First-principles data

Task: estimate the r²SCAN result for the (111) face of cubic LiCu₂Si [Fm3̄m] (top layer half a plane of Li, then Cu).
Answer: mean tensile surface stress (τ11 + τ22)/2 0.5 N/m

Task: estimate the r²SCAN result for the (210) face of pyrite-type copper ditelluride (top layer half a plane of Cu, then 2 Te).
Answer: mean tensile surface stress (τ11 + τ22)/2 0.9 N/m

Task: estimate the r²SCAN result for the (100) surface of BiMnSnO6 [P42nm] (ending in O over 2 O, BiMnSn, 2 O, O, O, 2 O, BiMnSn and 2 O).
Answer: mean tensile surface stress (τ11 + τ22)/2 0.6 N/m

Q: What does r²SCAN give for the (202̄1) face of trigonal InRu₂O₆ [P3̄m1] (top layer 4 O, then Ru₂O₂)?
A: The mean tensile surface stress (τ11 + τ22)/2 is 0.5 N/m.